First-principles data

monoclinic HfO2, nearest-neighbor Lu_Hf–Ti_Hf pair, charge +2, spin 3/2, about C1 symmetry, nucleus: O with 2 Hf at 2.17 to 2.19 Å, 1 Ti at 2.21 Å and 2 O at 2.47 to 2.48 Å, 2.47 Å from the atom with the most spin
functional: PBEsol on HSE06 geometries
isotropic hyperfine parameter a for ¹⁷O: -7.11 MHz
electron–nuclear dipolar coupling constant T for ¹⁷O (A∥ = A_iso + 2T): -25.4 MHz
¹⁷O quadrupole coupling constant: -7.92 MHz
site spin magnetisation (Voronoi-cell integration): 0.528 electrons

monoclinic ZrO2 (P21/c), Ti on Zr's site, charge -1, spin 1/2, about C1 symmetry, nucleus: O with 1 Ti at 2.03 Å and 2 Zr at 2.04 to 2.11 Å, 2.03 Å from the atom with the most spin
functional: PBEsol on HSE06 geometries
isotropic hyperfine parameter a for ¹⁷O: 4.93 MHz
electron–nuclear dipolar coupling constant T for ¹⁷O (A∥ = A_iso + 2T): -1.53 MHz
¹⁷O quadrupole coupling constant: -1.13 MHz
site spin magnetisation (Voronoi-cell integration): 0.014 electrons

α-Al2O3 (R-3c), nearest-neighbor Mg_Al–Zn_Al pair, charge +1, spin 3/2, about C1 symmetry, nucleus: O with 3 Al at 1.88 to 1.99 Å and 1 Zn at 2.07 Å, 4.72 Å from the atom with the most spin
functional: HSE
isotropic hyperfine parameter a for ¹⁷O: -10.6 MHz
electron–nuclear dipolar coupling constant T for ¹⁷O (A∥ = A_iso + 2T): -14.3 MHz
¹⁷O quadrupole coupling constant: -4.65 MHz
EFG asymmetry parameter η: 0.69
site spin magnetisation (Voronoi-cell integration): 0.256 electrons
s contribution to the site's PAW-sphere spin magnetisation: 0.006 electrons